[r2SCAN meta-GGA] orthorhombic Hf₂ZrPb (Cmcm, No. 63), (130) surface plane: γ_surf = 1.6 J m-2
[r2SCAN meta-GGA] Zr2GeSi3 (Pmmn): e-ph-limited resistivity at 300 K, minimised over current direction = 13.74 uOhm cm
[r2SCAN's bands fitted to HSE06's (with spin-orbit coupling)] beta-indium monoselenide (P6₃/mmc, No. 194): Eg of the adopted band structure in HSE06 with spin-orbit interaction = 1.18 eV
[r2SCAN's bands fitted to HSE06's (with spin-orbit coupling)] NbI2Br2 (Immm): Eg of the adopted band structure in HSE06 with spin-orbit interaction = 1.53 eV
[r2SCAN+rVV10] triclinic Bi₃NbO₇ (P1̄, No. 2), (001) surface plane: γ_surf = 0.6 J m-2
[r2SCAN+rVV10] orthorhombic MgSc₂O₄ (Imma, No. 74): theoretical density = 3.61 g/cm^3, energy relative to competing phases = 80 meV/atom, E_coh = 6.67 eV atom⁻¹
[HSE06 hybrid DFT] monoclinic Ca₅Ge₂N₆ (C2/c, No. 15): calculated VBM–CBM gap = 3.2 eV
[r2SCAN+DMFT at 600 K with a fixed double counting] tetragonal Mn₃Ni (P4̄m2, No. 115), double counting: fixed, bands: r2scan, kelvin: 600, wavelength: 5000: PM-phase bandgap Eg in the DMFT calculation of optical spectra = 0.0 eV, 5000 nm optical reflectivity within DMFT = 84 %, absorption coefficient at a wavelength of 5000 nm from dynamical mean-field theory = 28.0 per μm, optical spectral weight ratio SW_DMFT/SW_band (0.5 eV cutoff) = 55 %, α_sol (flat surface, DMFT) = 32.5 %, DMFT-calculated visible light transmission (VLT) through a 10 nm metal layer = 19 %